Computed values

formula, symmetry, case, method, remark, result
amorphous In-Ga-Zn oxide (In:Ga:Zn = 2:3:1), -, "In atom (bonded to 4 O; to 5 O without the defect; 2.56 Å from the defect) at interstitial H (charge -1; as H on metal; nearest metals Zn at 1.6 Å, Zn at 1.8 Å, In at 2.6 Å, Ga at 3.1 Å and Ga at 3.4 Å)", DFT-r2SCAN, "not checked against measurements; a learned potential made the glass; usually not the lowest form at this charge; includes a lasting rearrangement of the glass; without the cell's charged background, about 0.2 eV higher per unit of positive charge; with the core hole its sign may differ", initial-state ΔBE(In 1s) vs. the In mean in the defect-free film 0.40 eV; initial-state chemical shift of the In 1s XPS binding energy from the same atom's defect-free value 0.03 eV
diamond-cubic Ge, Fd-3m, "In on Ge's site next to N on Ge's site, at the measured lattice, charge 0, C3v symmetry, atom: the defect's N, with 3 Ge and 1 In as neighbours", DFT-r2SCAN, -, highest local vibrational mode (LVM) frequency with only this atom allowed to move 417 cm^-1; middle principal Einstein frequency of the atom with the rest of the lattice held fixed 416 cm^-1; lowest vibrational wavenumber from the single-atom partial Hessian (all other atoms frozen) 397 cm^-1
Ag at the hcp Ru (21-31) twin grain boundary, -, "substituting on the most open Ru site, one solute atom per 0.93 nm²", DFT-r2SCAN, this method missed its lab check, "solute segregation energy, referenced to a substitutional site in bulk Ru (negative values favour segregation) -0.86 eV"
ferroelectric orthorhombic HfO2, -, "C_O-H_i pair, charge +1, at a 3-fold site of O, C1 symmetry, atom: the defect's H, with 1 C and 1 Hf as neighbours", DFT-r2SCAN, -, C–H–Hf bond angle 142 degrees
beta-Si3N4, P63/m, "interstitial Ta, net spin 1 μB at charge 0 and 0 μB at charge -1, in a metastable form at charge -1", DFT-HSE06, one charge is never the lowest (negative U); such values missed their lab check, structural relaxation energy of the q = 0 state from the atomic positions of the q = -1 state 0.48 eV; dimensionless Huang–Rhys coupling constant S for the defect relaxing in charge state 0 from its charge -1 geometry 5.9; effective phonon frequency ħΩ for charge state 0 in the 0/-1 configuration coordinate diagram 63 meV; structural relaxation energy of the q = -1 state from the atomic positions of the q = 0 state 0.45 eV; dimensionless Huang–Rhys coupling constant S for the defect relaxing in charge state -1 from its charge 0 geometry 5.7; effective phonon frequency ħΩ for charge state -1 in the 0/-1 configuration coordinate diagram 60 meV
PtAl2, Fm-3m, "vacancy-mediated migration of Bi, on Al's site, paired with a vacancy of Al", DFT-r2SCAN, not checked against measurements; activation energies built on it missed their lab check, "barrier to long-range 3D migration 1.05 eV; peak energy of the highest impurity–vacancy exchange step, measured from the most strongly bound impurity–vacancy pair 1.00 eV"
O vacancy with added 2 H near the interface of SiO2 on relaxed Si0.5Ge0.5(001), -, 0.0 Å into the amorphous SiO2 from interface 1, HISS, one site in one model; not checked against measurements, "binding energy of 2 H relative to free atoms (positive = bound), in charge state 0 before and after 4.59 eV; binding energy relative to 2 free H atoms (positive if bound), Fermi level at the VBM of Si0.5Ge0.5 4.59 eV; binding energy w.r.t. 2 gas-phase H atoms (positive when bound), mid-gap Fermi level of Si0.5Ge0.5 4.59 eV; binding energy w.r.t. 2 gas-phase H atoms (positive when bound), Fermi level at the conduction band edge of Si0.5Ge0.5 4.59 eV"
a-In–Ga–Zn–O with cation ratio In:Ga:Zn = 1:4:1, -, "O atom (bonded to 2 In and 1 Zn; to 2 In, 1 Ga and 1 Zn without the defect; 3.75 Å from the defect) at interstitial H (charge +1; as a hydroxyl; nearest metals Ga at 2.3 Å, In at 2.8 Å, Ga at 3.0 Å, Zn at 3.1 Å and Ga at 3.2 Å)", HSE06 on r²SCAN geometries, "such values missed their lab check; a learned potential made the glass; includes a lasting rearrangement of the glass; the sign means little, as η is near 1", ¹⁷O quadrupolar coupling constant C_Q 2.41 MHz
the reaction Al(CH3)2Cl* → Al(CH3)2* + Cl* on Al/Co-terminated CoAl(110) precovered with 14.3 Al per nm², -, 0.91 nm² cell, rev-vdW-DF2, further bonds break past the saddle, "breaking Al-Cl bond distance at the TS 3.00 Å; magnitude of the imaginary vibrational wavenumber at the saddle point, slab kept rigid 46 cm^-1; total net Bader charge of the adsorbed species in the TS geometry -0.94 e; change in forward activation energy on including zero-point energy -0.02 eV"
a-In-Zn-O (cation ratio In:Zn = 1:2), -, "In atom (bonded to 6 O at 2.08 to 2.33 Å), defect-free, quenched sample 7", r²SCAN with semicore states, "such values missed their lab check, which had only other elements; a learned potential made the glass", nuclear quadrupole interaction constant C_Q(¹¹⁵In) 289 MHz
HfSiO4, I4_1/amd, "Co_Hf center, charge -3, spin 1, about C2v symmetry, nucleus: Si with 4 O at 1.59 to 1.64 Å, 3.77 Å from the atom with the most spin, mean of 2 alike", DFT-HSE06, -, Voronoi atomic spin population ρ 0.000 electrons
single Pt adatom on uncoated RuO2(110), -, -, transition-state theory on rev-vdW-DF2, the same calculation in r2SCAN+rVV10 missed its lab check on barriers; the search for paths was incomplete; a saddle lies slightly off the traced path, k_hop per path along the easiest direction (T = 25 °C) 0.047 s⁻¹; k_hop per path along the easiest direction (T = 100 °C) 31 s⁻¹; k_hop per path along the easiest direction (T = 250 °C) 52000 s⁻¹; k_hop per path along the easiest direction (T = 400 °C) 3.1e+06 s⁻¹
Zn(C2H5)2Cl adsorbed on W(110), -, -, rev-vdW-DF2, "a bond is so stretched that an adsorbate may be little more than its pieces; some starts fell apart, so it may be short-lived", net Bader charge of the adsorbate -0.48 e; work function shift on adsorption at 1 adsorbate per 1.14 nm² -0.87 eV; highest harmonic vibrational frequency of the adsorbate 3012 cm^-1
cubic diamond (C), -, "Se_C center, charge +1, 1 unpaired electron, no free-carrier scattering, 1e20 defects/cm³", PBEsol (partly with r²SCAN force constants) + T-matrix and Boltzmann transport, "the same calculation in r2SCAN missed its lab check on dopants that give free carriers; leaves out scattering by the defect's spin or reorientation; from a small supercell, whose images affect the defect strongly", "lattice thermal conductivity κL at 300 K in the mass-only approximation for defect scattering 592 W/mK; κL (300 K, defect IFC perturbation only) 450 W/mK"
InF3(01-12) surface, -, "reaction In(CH3CN)* + CH3CN(g) → In(CH3CN)2* at a top In atom (originally bonded to 6 F), 1.17 nm² cell", RPBE//r²SCAN+rVV10, not checked against measurements; a state may be metastable, reaction energy ΔE for taking up the ligand 0.70 eV
AlN, -, "Ti_Al-Zn_Al pair, charge +1, spin 1/2, about Cs symmetry, nucleus: N with 3 Al at 1.90 to 1.91 Å and 1 Zn at 2.21 Å, with the most spin", DFT-HSE06, -, a_iso(¹⁴N) 16.9 MHz; nitrogen-14 anisotropic hyperfine parameter (A∥ − a)/2 29.1 MHz; CQ(¹⁴N) 5.44 MHz; η 0.01; Voronoi atomic spin population ρ 0.610 electrons; Ns↑ − Ns↓ in the atom's PAW sphere 0.014 electrons
H interstitial in amorphous In-W-O (In:W = 5:1), -, mean over sites, DFT-r2SCAN, "a learned potential made the glass; not checked against measurements; leaves out levels buried in the valence band, so may be too shallow", "KS defect level (filled) relative to CBM, q = -1, hydroxyl configuration beside two trapped electrons -0.83 eV"
Cl at the Σ19 (331)[1-10] symmetric tilt grain boundary in fcc Cu, -, "substituting for Cu, 0.9 solute atoms per nm²", DFT-r2SCAN, -, d_min(Cl-Cu) 2.27 Å; Bader charge on the chlorine solute -0.59 e; change in grain boundary normal expansion with respect to the clean boundary 0.09 Å
the aqueous cleavage of the Si-Ge bond of Si(GeH3)(OH)2-GeH3 (a cluster model of SiGe) by water, -, "2 further explicit waters, in pure water, associative path", r²SCAN-D4/SMD//B3LYP-D4, this method missed its lab check; ωB97M-V's barriers for Ge and SiGe are far above those from measured etch rates, Gibbs energy of activation at 25 °C taken as the largest increase from the reactants or any preceding minimum 65.9 kJ/mol; log10 of the Eyring rate constant per bond (s⁻¹) in pure water at 25 °C 1.2
SiF4* → SiF3* + F* on Pt(111), -, -, harmonic transition-state theory on optB88-vdW//rev-vdW-DF2, the same calculation in rev-vdW-DF2 missed its lab check on barriers, "log10(kf/s⁻¹) at 200 °C -0.4; log10(kf/s⁻¹) at 300 °C 1.7; log10(kf/s⁻¹) at 400 °C 3.2; log₁₀(k_−1/s⁻¹), reverse step, per site with θ = 1 for each reacting adsorbate, T = 300 °C 10.9; log10 of the reactive sticking coefficient at 300 °C -10.7"
amorphous GeSe with one added Al atom, -, Fermi level at mid-gap, r²SCAN+rVV10 on r²SCAN geometries, not checked against measurements; a learned potential made the glass, equilibrium charge state 1 e
low-cristobalite SiO2(101) (single-silanol coverage: 4.9 nm⁻²), -, "band of the O-H stretch of hydrogen-bonded OH bonded to Si (one mode per cell) at the reacting site after the step O-HfBr3* + H2S → O-HfBr2(SH)* + HBr (earlier: HfBr4 binds at O-H and loses Br as HBr), 1.6 nm² cell", HSE06-D3(BJ), not checked against measurements; the product may have lower forms, absolute IR intensity A per cell (E-field perpendicular to the surface) 220 km/mol
H/Si(110) (H-capped everywhere but the reacting site), -, "band of the scissor of BH2 bonded to two Ge (one mode per cell) at the reacting site after the step B2H6(g) → BH3* + BH3(g) (at two bonded surface atoms (bare Ge and bare Ge)), 1.3 nm² cell", DFT-PBEsol, not checked against measurements; the product may have lower forms, absolute IR intensity A per cell (E-field perpendicular to the surface) 19 km/mol
alpha-Al2O3, R-3c, "Ga_Al-Mg_Al pair, charge +1, spin 1, about C1 symmetry, nucleus: Ga with 6 O at 1.90 to 2.06 Å, part of the defect, 4.86 Å from the atom with the most spin", r²SCAN on HSE06 geometries, the isotropic part lacks core polarization; in a test radical the isotropic part was over 25% off the all-electron value, A_iso(⁶⁹Ga) -12.2 MHz; ⁶⁹Ga anisotropic hyperfine parameter b (A∥ = a + 2b) 0.79 MHz